Calculated properties

Crystal & System & Theory & Remark & E_slab+ads − E_slab − E_ads,free [eV] \\
\hline
Hf(NEt2)4 adsorbed on amorphous SiO2 with 4.1 OH per nm² & coverage 0.34 per nm², intact & ωB97M-V//r2SCAN+rVV10 & the same calculation in r2SCAN+rVV10 missed its lab check; one small patch, and a learned potential made the glass; the surface is metastable, as it has a lower form; at best metastable, as a reacted form is lower in r2SCAN+rVV10 & -1.36 \\